First-principles data

Y<sub>3</sub>SiC (Pm-3m) was studied in LDA, where its volume equals 21 Å³ per atom.
Within HSE06, Cd2MnI5Cl (Cm) (-3% uniaxial strain along [100]) is found to have a theoretical energy band gap of 3.0 eV.
Within r2SCAN+D3(BJ), NaScAs<sub>2</sub>O<sub>7</sub> (C2) (remark: doubtful: it includes the strain energy of another functional's geometry) is found to have an E<sub>form</sub> of -2.2 eV per atom.
MgScIrSi (F-43m) was studied in PBEsol, where its conduction-band effective mass equals 0.32 m₀.
ordered Cs<sub>0.5</sub>K<sub>0.5</sub>NaTe (P4mm) was studied in HSE06, where its theoretical smallest valence-to-conduction band gap at the same k-point equals 2.733 eV.
Al<sub>4</sub>N<sub>3</sub>P (Pmm2) was studied in PBEsol, where its E<sub>form</sub> equals -1.1 eV per atom.
Within HSE06+D3, AsSeCl (P3m1) (+3% biaxial strain in the (0001) plane, other dimensions held) is found to have a theoretical energy band gap of 1.6 eV.
Ta<sub>2</sub>Nb<sub>2</sub>AsBi<sub>3</sub> (Pmm2) was studied in r2SCAN, where its density of states within about 0.2 eV of the Fermi energy equals 0.256 states/eV per atom.
Within r2SCAN, LiNbO3-type zinc metatitanate (-1.6% uniaxial strain along [1-100]) is found to have a mean lateral strain ε<sub>lat</sub> of 0.555 %.
LaScSe<sub>2</sub> (R3m) was studied in PET-MAD-S 1.6 (machine-learned potential), where its elastic constant C<sub>44</sub> equals 54.34 GPa, its VRH Poisson's ratio equals 0.275, its polycrystalline longitudinal elastic wave velocity v<sub>l</sub> equals 4.729 km s⁻¹, its transverse sound velocity v<sub>t</sub> of the polycrystalline aggregate equals 2.635 km s⁻¹ and its elastic-constant Debye temperature T<sub>D</sub> equals 300.7 K.
Within HSE06, TiPd<sub>3</sub>Si<sub>8</sub> (Pm-3m) is found to have a volume of 16 Å³ per atom.
Within GLLB-SC, BeZnTe2 (P-4m2) (-0.8% uniaxial strain along [110]) is found to have a theoretical smallest valence-to-conduction band gap at the same k-point of 2.980 eV.
Co<sub>2</sub>PdPt<sub>5</sub> (I4/mmm) (+1.2% uniaxial strain along [001]) was studied in r2SCAN, where its a-axis length equals 5.443 Å, its unit-cell edge length c equals 7.829 Å, its volumetric mass density equals 17.18 g/cm³, its mean nearest-neighbour distance equals 2.721 Å, its minimum first-shell coordination distance d<sub>min</sub> of Pt equals 2.721 Å and its d<sub>max</sub> from Pt to its first coordination shell equals 2.745 Å.
Hf<sub>2</sub>SnS<sub>5</sub>Te (P1) was studied in r2SCAN+D3(BJ), where its E<sub>form</sub> equals -1.3 eV per atom.
Within HSE06, MnFeB<sub>2</sub> (Amm2) (+1.5% biaxial strain in the (001) plane) is found to have a theoretical energy band gap of 0.0 eV.
TaPt (Pmma) (-2% uniaxial strain along [001]) was studied in HSE06, where its theoretical energy band gap equals 0.0 eV. In experiments on unstrained TaPt (phase not stated), the band gap is 0 eV (a metal, no gap).
Within PET-OMat-S+D3(BJ) (machine-learned potential), ordered LiBaSb<sub>0.5</sub>As<sub>0.5</sub> (P-6m2) is found to have an E<sub>form</sub> of -1.0 eV per atom.
Within PBEsol, KAgBiCl<sub>6</sub> (C2) is found to have a lowest optical phonon frequency at Γ (imaginary shown as negative) of 19.90 1/cm.
BaCa<sub>2</sub>SeO<sub>6</sub> (R-3) (+2% biaxial strain in the (0001) plane) was studied in r2SCAN (remark: without LO-TO splitting), where its ω<sub>max</sub>(Γ) equals 662 1/cm.
Within r2SCAN, Sc<sub>2</sub>CuIn (P4/mmm) is found to have an E<sub>form</sub> of -0.4 eV per atom.
Sr<sub>3</sub>LaY<sub>3</sub>O<sub>9</sub> (R3) (on the lattice of Ba3LaY3O9) was studied in MVS, where its theoretical energy band gap equals 4.2 eV.
Y<sub>3</sub>ScO (Pm-3m) was studied in HSE06, where its E<sub>form</sub> equals -1.1 eV per atom.
Within r2SCAN, ordered Na<sub>0.8</sub>K<sub>0.2</sub>H (R-3m) is found to have a total (electronic + ionic) dielectric constant of 9.
Within HSE06, ZnTaVO6 (P1) is found to have a volume of 14 Å³ per atom.